First-principles data

When a surface Cu atom (bonded to 9 Cu, and to Al of the adsorbate; level with the adsorbate-free surface's top heavy atom; one of 2 alike) beside intact adsorbed AlMe2Cl on clean (111) surface of copper (surface concentration Γ = 1.14 nm⁻²) is calculated with r2SCAN on r2SCAN+rVV10 geometries, the Bader atomic charge q(Cu) in the electronic ground state is -0.16 e and the q_Bader(Cu) with the core hole (hole charge included) is 0.35 e.
When copper interstitial in amorphous TeO2 (in charge state +1, mean value across supercells) is calculated with DFT (r2SCAN) (remark: a learned potential made the glass), the Bader atomic charge of Cu at the migration starting point is 0.75 e, the net spin moment at the initial site of the migration path is 0 μB, the minimum Cu–neighbour separation at the beginning of the migration path is 1.88 Å and the distortion energy of the amorphous matrix in the initial state of migration is 0.88 eV.
We ran DFT (r2SCAN) on Cu at the N position (CuN) in Nb4N3 [I4/mmm] (most stable of the symmetry-inequivalent sites) and found that its Bader charge on Cu is -1.20 e, its local magnetic moment on Cu is 0.0 μB, its relaxation volume is 10.3 Å^3 and its minimum Cu-Nb distance is 2.36 Å.
When Cu substituting for Al at an intrinsic stacking fault (ISF) on (111) in Al [Fm-3m] is calculated with r2SCAN (VASP), the QTAIM charge of Cu in the site adjacent to the fault plane is -0.8 e, the closest copper–aluminum contact at the position nearest the plane of the fault is 2.724 Å, the off-site shift Δr(Cu) at the site closest to the fault is 0.08 Å, the copper Bader net charge away from the fault (bulk-like site) is -0.8 e, the minimum Cu–Al distance far from the fault plane is 2.780 Å and the Cu off-site displacement (far from the fault plane) is 0.00 Å.
When copper interstitial in amorphous Ru46W28N26 (optimized from starting points in the largest free-volume pockets, avg. over sites) is calculated with DFT (r2SCAN) (remark: a learned potential made the glass), the Bader charge of Cu at the transition state of the easiest hop is 0.27 e, the VB(Cu) at the TS of the lowest-Ea hop is 11.5 Å^3, the local magnetic moment of Cu at the transition state of the lowest-barrier jump is 0.0 μB and the closest-atom distance from Cu at the transition state of the lowest-barrier diffusion hop is 1.99 Å.
We ran DFT (r2SCAN) on Cu migration by the interstitial mechanism in V2N [P-31m] and found that its Bader charge on Cu at the saddle point is -0.52 e, its m_Cu at the TS is 0.0 μB, its defect relaxation volume in the saddle-point configuration is 11.9 Å^3, its minimum Cu-V distance at the transition state is 2.08 Å and its minimum Cu-N distance at the transition state is 2.50 Å.
We ran DFT (r2SCAN) on interstitial Cu in amorphous SiOCN containing 11% H (in the +2 charge state, mean over the most stable site of each cell) (remark: the glass is a bond-switching model) and found that its Bader charge on the Cu atom is 0.98 e and its total magnetic moment is 1 μB.
We ran DFT (r2SCAN) on vacancy-assisted Cu migration in W2C [P-31m] (on the W sublattice, in a pair with one W vacancy) and found that its Bader charge of Cu in the lowest-energy configuration is 0.42 e, its magnetic moment of the copper atom in the minimum-energy configuration is 0.0 μB, its defect-induced volume change upon relaxation, lowest-energy state is -6.2 Å^3 and its nearest copper-carbon separation in the lowest-energy state is 1.99 Å.
When an extra Cu atom in porous organosilicate glass (SiCOH) with two methyl groups to three Si (in the -1 charge state, mean over the most stable site of each cell) is calculated with DFT (r2SCAN) (remark: the glass is a bond-switching model), the Bader charge on the Cu atom is 0.16 e and the total magnetic moment is 0 μB.
We ran DFT (r2SCAN) on ordinary-density a-SiO2 from a bond-switching model, with one extra Cu atom (in charge state +1, mean value across supercells) (remark: the glass is a bond-switching model) and found that its Bader charge of Cu at the migration saddle point is 0.77 e, its net spin moment at the migration saddle point is 0 μB, its nearest-neighbour distance of Cu at the migration saddle point is 2.06 Å and its strain energy of the glass at the transition state of migration is 0.48 eV.
We ran DFT (r2SCAN) on an extra Cu atom in amorphous Y2O3 (charge +1, mean over cells' lowest sites) (remark: a learned potential made the glass) and found that its Bader charge on the Cu atom is 0.52 e and its total magnetic moment is 0 μB.
We ran DFT (r2SCAN) on copper interstitial in amorphous Zr2Al2O7 (in the 0 charge state, mean over the most stable site of each cell) (remark: a learned potential made the glass; charge or spin leaves the guest in some cells) and found that its Bader charge on the Cu atom is 0.52 e and its total magnetic moment is 1 μB.
When vacancy-assisted Cu migration in HfB2 [P6/mmm] (on the Hf sublattice, in a pair with one Hf vacancy) is calculated with DFT (r2SCAN), the Bader charge of Cu in the lowest-energy configuration is 0.35 e, the magnetic moment of the copper atom in the minimum-energy configuration is 0.0 μB, the defect-induced volume change upon relaxation, lowest-energy state is -3.4 Å^3 and the nearest copper-boron separation in the lowest-energy state is 2.12 Å.
We ran DFT (r2SCAN) on a Cu substitutional (CuIr) in Ir [Fm-3m] (108-atom host supercell) and found that its Bader charge on Cu is 0.40 e, its minimum Cu-Ir distance is 2.72 Å, its offset Δr(Cu) from the lattice site is 0.00 Å, its CN(Cu) is 12, its relaxation volume is -2.0 Å^3 and its one-third of the trace of the elastic dipole tensor is -4.8 eV.
When Cu at the N position (CuN) in TiN [Fm-3m] is calculated with DFT (r2SCAN), the Bader charge on Cu is -1.10 e, the local magnetic moment on Cu is 0.0 μB, the relaxation volume is 9.5 Å^3 and the minimum Cu-Ti distance is 2.29 Å.
We ran r2SCAN+rVV10 on Cu (single atom) / free-standing 1L h-BN with one V_B (adatom at its binding site) and found that its Bader charge on the Cu atom is 1.04 e, its Hirshfeld moment on Cu is 0.83 μB, its total magnetic moment is 2 μB and its shortest Cu-N distance is 1.81 Å.
When Cu hopping between interstitial positions in ZrN [Fm-3m] is calculated with DFT (r2SCAN), the Bader charge of Cu in the lowest-energy configuration is -1.13 e, the magnetic moment of the copper atom in the minimum-energy configuration is 0.0 μB, the defect-induced volume change upon relaxation, lowest-energy state is 20.7 Å^3 and the nearest copper-nitrogen separation in the lowest-energy state is 1.84 Å.
We ran DFT (r2SCAN) on Cl at the O position (ClO) in cuprite (Cu2O) (charge state +1) and found that its ⟨q_Bader⟩ over 4 Cu atoms at 2.1 Å from the defect centre is 0.50 e, its ⟨q_Bader⟩ over 12 Cu atoms at 3.5 Å from the defect centre is 0.56 e and its Bader atomic charge at a single O site (distance to defect centre: 3.6 Å) is -1.10 e.
When Cu interstitial at the (111) intrinsic stacking fault in GaAs [F-43m] (charge state +1) is calculated with r2SCAN (VASP), the Bader charge of Cu at the lowest-energy site in the fault is 0.2 e, the distance from Cu to its nearest As neighbour at the most energetically favourable site in the fault is 2.411 Å, the copper Bader net charge away from the fault (bulk-like site) is 0.3 e and the minimum Cu–As distance far from the fault plane is 2.489 Å.
When Cu hopping between interstitial positions in NbC [Fm-3m] is calculated with DFT (r2SCAN), the Bader charge on Cu at the saddle point is 0.11 e, the m_Cu at the TS is 0.0 μB, the defect relaxation volume in the saddle-point configuration is 17.9 Å^3, the minimum Cu-C distance at the transition state is 1.83 Å and the minimum Cu-Nb distance at the transition state is 2.17 Å.
We ran DFT (r2SCAN) on N on O's site next to interstitial Cu in α-quartz SiO2 [P3221] (charge 0, atom: Cu with 1 N at 1.84 Å and 1 O at 1.91 Å, part of the defect) and found that its ground-state q_Bader(Cu) is 0.60 e.
We ran DFT (r2SCAN) on copper interstitial in amorphous As2Se3 (in the +1 charge state, mean over the most stable site of each cell) (remark: a learned potential made the glass; the guest binds to a flaw of the glass in some cells) and found that its Bader charge on the Cu atom is 0.42 e and its total magnetic moment is 0 μB.
When vacancy-assisted Cu migration in TiAlN2 [I4_1/amd] (ordered alloy, substitutional on the N site, paired with a N vacancy) is calculated with DFT (r2SCAN), the Bader charge of Cu in the lowest-energy configuration is -1.94 e, the magnetic moment of the copper atom in the minimum-energy configuration is 0.0 μB, the defect-induced volume change upon relaxation, lowest-energy state is 10.6 Å^3, the nearest copper-aluminum separation in the lowest-energy state is 2.14 Å and the nearest copper-titanium separation in the lowest-energy state is 2.24 Å.
When one Cu adatom on free-standing monolayer 1H-MoS2 with one Mo replaced by Nb (adatom at its binding site) is calculated with r2SCAN+rVV10, the Bader charge on the Cu atom is 0.57 e, the Hirshfeld moment on Cu is 0.00 μB, the total magnetic moment is 0 μB, the shortest Cu-S distance is 2.21 Å and the shortest Cu-Nb distance is 2.67 Å.